| crystal | space group | system | functional | remark | energy of substitution [eV] |
|---|---|---|---|---|---|
| chalcopyrite silver aluminum selenide | - | zinc-on-silver substitution (Zn_Ag), on 1 of 10 sublattice sites | PBEsol | - | 0.58 |
| alpha-strontium metasilicate | - | manganese-on-silicon substitution (Mn_Si) (site 2 of 2), on 1 of 6 sublattice sites | r2SCAN | - | 4.53 |
| CoAuCuSn3 | P-3m1 | palladium-on-copper substitution (Pd_Cu), on 1 of 6 sublattice sites | PET-OMat-S (machine-learned potential) | - | -0.92 |
| ReO3-type titanium trifluoride | - | manganese-on-titanium substitution (Mn_Ti), on 1 of 8 sublattice sites | PBEsol | - | 2.75 |
| Sc5Si3 | P6_3/mcm | germanium-on-scandium substitution (Ge_Sc) (8-fold site), on 1 of 20 sublattice sites | r2SCAN+SOC | - | 2.04 |
| palmierite-type Ba3Nb2O8 | - | calcium-on-barium substitution (Ca_Ba) (6-fold site), on 1 of 12 sublattice sites | vdW-DF3-opt2 | - | 0.51 |
| ordered HgSe0.5Te0.5 | P-4m2 | antimony-on-selenium substitution (Sb_Se), on 1 of 8 sublattice sites | PBEsol+D3(BJ) | doubtful: it includes the strain energy of another functional's geometry | 1.22 |
| K2MoO3S | P-1 | selenium-on-sulfur substitution (Se_S), on 1 of 4 sublattice sites | AM05 | doubtful: it includes the strain energy of another functional's geometry | 0.29 |
| Hf3ZrC3N | Cm | oxygen-on-nitrogen substitution (O_N) (next to 3 Hf and 3 Zr), on 1 of 6 sublattice sites | SevenNet-0 (machine-learned potential) | - | -1.80 |
| Y3NiAl3Ge2 | P31m | gallium-on-germanium substitution (Ga_Ge), on 1 of 6 sublattice sites | r2SCAN+SOC | - | 0.28 |
| TiCoPtAl | I-4m2 | tantalum-on-titanium substitution (Ta_Ti), on 1 of 8 sublattice sites | PBEsol | - | 1.10 |
| V2CdBr6 | - | hafnium-on-vanadium substitution (Hf_V) in a sheet, on 1 of 10 sublattice sites | MACE-MPA-0 (machine-learned potential) | - | -0.54 |
| TiFeIrGa | F-43m | platinum-on-iridium substitution (Pt_Ir), on 1 of 8 sublattice sites | PBEsol | - | 0.35 |
| Zn2SeTe | Cm | S substituting for Te (site 2 of 3), 1 in 9 | r2SCAN | - | -0.67 |
| silica (SiO2) | C2/m | bromine-on-oxygen substitution (Br_O) (site 4 of 8), on 1 of 24 sublattice sites | r2SCAN+D3(BJ)-ATM | doubtful: it includes the strain energy of another functional's geometry | 5.92 |
| Hf2SnS5Se | P3m1 | bromine-on-selenium substitution (Br_Se), on 1 of 4 sublattice sites | MACE-MPA-0+D3(BJ) (machine-learned potential) | - | -0.64 |
| La4BiAs2Se | P2/m | Sb substituting for Bi, 1 in 4 | HSE06 | doubtful: it includes the strain energy of another functional's geometry | -0.54 |
| Hg5Zn2Te7 | F222 | aluminum-on-mercury substitution (Al_Hg) (site 1 of 3), on 1 of 10 sublattice sites | GAM | doubtful | 0.69 |
| WAl5 | P6_322 | rhenium-on-aluminum substitution (Re_Al) (site 3 of 3), on 1 of 30 sublattice sites | r2SCAN | - | 0.63 |
| beta-yttrium disilicate | - | zinc-on-silicon substitution (Zn_Si), on 1 of 6 sublattice sites | r2SCAN | - | 9.66 |
| AlB2-type magnesium diboride | P6/mmm | nickel-on-magnesium substitution (Ni_Mg), on 1 of 8 sublattice sites | r2SCAN | - | 0.77 |
| ordered Sn0.8Ge0.2S0.8Se1.2 | P3m1 | silicon-on-tin substitution (Si_Sn) (site 2 of 4), on 1 of 12 sublattice sites | LAK | doubtful: it includes the strain energy of another functional's geometry | 0.29 |
| nickel aluminate spinel | - | tin-on-aluminum substitution (Sn_Al), on 1 of 16 sublattice sites | PBEsol | - | 4.35 |
| Cu3AsSe4 | I-42m | Ag substituting for As, 1 in 4 | SG4 | - | 0.57 |
| TiMn2S6 | P-3m1 | chlorine-on-sulfur substitution (Cl_S) (site 2 of 3), on 1 of 24 sublattice sites | r2SCAN+rVV10 | - | -0.54 |
| MgH4O2At2 | C2/m | sulfur-on-oxygen substitution (S_O), on 1 of 8 sublattice sites | r2SCAN | - | 3.30 |
| ordered In0.5Ga0.125Al0.375N | Pm | cadmium-on-indium substitution (Cd_In) (site 2 of 4), on 1 of 8 sublattice sites | r2SCAN | - | 2.30 |
| Mg3HgZn2S6 | Cm | indium-on-magnesium substitution (In_Mg) (site 2 of 3), on 1 of 9 sublattice sites | SevenNet-l3i5 (machine-learned potential) | - | 1.95 |
| Zr2Ag | I4/mmm | Au substituting for Ag, 1 in 9 | PBEsol | - | -0.98 |
| W3ReS7Se | P3m1 | Te substituting for S (site 7 of 7), 1 in 21 | rVV10 | - | 1.61 |
| NbVGe2Sb2 | P4mm | titanium-on-niobium substitution (Ti_Nb), on 1 of 4 sublattice sites | LDA | doubtful: it includes the strain energy of another functional's geometry | -0.40 |
| Nb6PtAg | Pm-3 | Cu substituting for Pt, 1 in 4 | AM05 | doubtful: it includes the strain energy of another functional's geometry | 2.06 |